DFT results

Ca2MgNi2 (100) [Immm], slab thickness = 12.4 Å
functional: WC
surface energy γ: 1.20 J m-2

LiZrMn2Se6 [P-3m1], neutral Zr self-interstitial, 30-atom cell, chemical potentials of the pure elements
functional: DFT (r2SCAN)
remark: doubtful: it includes the strain energy of another functional's geometry
ΔE_f: -3.10 eV

CaAg2TeSe4 (110) [Imma], slab thickness = 14.1 Å
functional: r²SCAN+rVV10
workfunction: 4.90 eV

Si4CGe3 [I-42m], N substituting for C, 1 in 8
functional: MS0
remark: doubtful: it includes the strain energy of another functional's geometry
energy of substitution: 0.12 eV

Fr2NaTlCl6 [Fm-3m]
functional: DFT-PBEsol
bulk elastic modulus: 20 GPa

ordered FeSi1.75Ge0.25 [Imm2]
functional: hybrid DFT (HSE06)
mean atomic volume: 14.4 A^3/atom

LaAu7Zn5 [C2], Pt substitutional on Au (next to 9 Au, 1 La and 4 Zn), 1 of 14 replaced
functional: DFT (r2SCAN)
energy of substitution: -0.33 eV

TaMoSi (100) [Pnma], slab thickness = 3.4 Å
functional: DFT-PBEsol
workfunction: 3.95 eV

TiPd2Sn, (100)-oriented film, thickness ≈ 8 Å, indexed as {110} in the underlying tetragonal cell, Ni substituted for the outermost Pd
functional: DFT-PBEsol
workfunction: 4.12 eV

Y2Sc2AlN5 (100) [C2/m], slab thickness = 14.1 Å
functional: DFT (LDA)
workfunction: 3.20 eV

Ba2CuO2F2 [I4/mmm]
functional: DFT-PBEsol
D(E) averaged from about 0.4 eV below to about 0.4 eV above E_F: 0.120 states/eV per atom

V2Pt9Au [P4/mmm], neutral Au-on-V antisite, 24-atom cell, from the pure elements
functional: PET-OMat-S (machine-learned potential)
ΔE_f: 2.27 eV